DFT results

DFT (PBE) predicts that LuPtAuIn in F-43m has a calculated density of 14.18 g/cm^3, a ΔE vs. competing phases of 49 meV per atom, a cohesive energy of 4.54 eV per atom and a N(EF) of 0.43 per eV per atom. r2SCAN+rVV10 predicts that TlPbBr3 in R-3 has a shear modulus of 2 GPa and a tensile modulus of 5 GPa. r2SCAN meta-GGA predicts that Sc3TiCu2Si3 in Amm2 has a magnetic moment of 0.32 μ_B/atom. r2SCAN+rVV10 gives Rh4Sn3Sb6Se3 in R3 a magnetic moment of 0.00 μ_B/atom. r2SCAN+U, with Eu²⁺ and U = 5 eV gives Li2EuGeS4 in I-42m a r2SCAN+U energy of the lowest unoccupied 4f state of 10.8 eV and a position of the highest occupied 4f level (r2SCAN+U) of 0.3 eV. r2SCAN+U gives Ba3MnTc2O9 in R-3m a magnetic moment of 0.00 μ_B/atom. r2SCAN+rVV10 predicts that Gd2Cu4GeSi3 in P4mm has a cell volume per atom of 15.9 Å³ per atom. DFT (PBE) gives RbNiF4 in P-1 a calculated density of 3.43 g/cm^3, a ΔE vs. competing phases of 99 meV per atom, a cohesive energy of 3.71 eV per atom and a N(EF) of 0.65 per eV per atom. r2SCAN meta-GGA gives PbLa2S4 in I-42d a calculated density of 5.95 g/cm^3, a ΔE vs. competing phases of 14 meV per atom and a cohesive energy of 5.19 eV per atom. r2SCAN+U predicts that MnFeRe2O8 in P1 has a cell volume per atom of 11.3 Å³ per atom. r2SCAN meta-GGA gives Cu4AsO8 in R3m a calculated density of 5.47 g/cm^3, a ΔE vs. competing phases of 96 meV per atom and a cohesive energy of 3.91 eV per atom. r2SCAN meta-GGA predicts that LiNi2Si2 in P-3m1 has a calculated density of 5.04 g/cm^3, a ΔE vs. competing phases of -11 meV per atom, a cohesive energy of 4.51 eV per atom and a N(EF) of 0.26 per eV per atom. r2SCAN meta-GGA predicts that TlPdNb2O8 in P-1 has a cell volume per atom of 12.4 Å³ per atom. r2SCAN meta-GGA predicts that Ta3Co3B2P in P-62m has a ΔHf of -0.64 eV per atom. r2SCAN meta-GGA predicts that RbLu2OF5 in I-4m2 has a magnetic moment of 0.00 μ_B/atom. r2SCAN+rVV10 gives chalcopyrite CdSnP2 a bulk modulus of 67 GPa. As measured, Na4SiO4 (P-1) has a density of 2.5 g/cm³. r2SCAN meta-GGA predicts that Na4SiO4 in P-1 has a calculated density of 2.69 g/cm^3, a ΔE vs. competing phases of -71 meV per atom and a cohesive energy of 4.54 eV per atom. DFT (PBE) gives KH in Fm-3m a magnetic moment of 0.00 μ_B/atom. r2SCAN meta-GGA predicts that SrYCuCoO5 in P4mm has a cell volume per atom of 12.1 Å³ per atom. PET-OMAD, quasi-harmonic to first order (on a structure that the potential relaxed and DFT didn't) predicts that Ba8PbGe3 in Pm has a mean linear thermal expansivity at 300 K calculated with a machine-learned force field (MLFF) of 18.3 ppm/°C and a Grüneisen parameter γ at 300 K (MLIP) of 1.08. r2SCAN meta-GGA predicts that K2PtH6 in Fm-3m has a calculated density of 3.47 g/cm^3, a ΔE vs. competing phases of -102 meV per atom and a cohesive energy of 2.86 eV per atom. r2SCAN+D4 gives AuTaCl7 in C2 (NM calculation) a cell volume per atom of 28.7 Å³ per atom. HSE06 hybrid DFT gives ZnSnN2 in Pmc21 a ΔHf of 0.02 eV per atom. r2SCAN+U gives RbFeF4 in P4/mbm a maximum on-site magnetic moment of 4.03 μB, a saturation magnetization of 0.00 T and a ferromagnetic stabilization energy relative to the lowest competing magnetic order of -92 meV per magnetic atom. PBE+U predicts that SrCrF4 in I4/mcm has an εs of 7.1. the learned potential PET-MAD gives Th2Ir2In in P4/mbm an energy above the crystal of the most stable alternative structure found, with both relaxed and evaluated by a machine-learned potential of 10 meV per atom. Experiment gives FeCr2S4 (daubreeite, spinel type, Fd-3m) a density of 3.866 g/cm³ (298 K, X-ray diffraction). DFT (PBE) predicts that FeCr2S4 in P-3m1 has a calculated density of 3.91 g/cm^3, a ΔE vs. competing phases of 70 meV per atom, a cohesive energy of 4.23 eV per atom and a N(EF) of 0.17 per eV per atom. r2SCAN meta-GGA gives K2IrH5 in Fmm2 a calculated density of 3.35 g/cm^3 and a cohesive energy of 2.84 eV per atom. DFT (PBE) gives ScIr2Ga in Fm-3m a ΔHf of -0.78 eV per atom. r2SCAN meta-GGA gives CsCdTl3 in P4/nmm a calculated density of 8.07 g/cm^3, a ΔE vs. competing phases of 39 meV per atom, a cohesive energy of 1.70 eV per atom and a N(EF) of 0.57 per eV per atom. r2SCAN+rVV10 gives NaCa3S2Br3 in P3m1 a magnetic moment of 0.00 μ_B/atom. r2SCAN meta-GGA predicts that Cs3YF6 in Fm-3m has a calculated density of 4.08 g/cm^3, a ΔE vs. competing phases of 35 meV per atom and a cohesive energy of 4.68 eV per atom.